Computed values

* Li2ZnSiO4 (Pmn21), (010) surface: r2SCAN surface energy 0.59 J/m2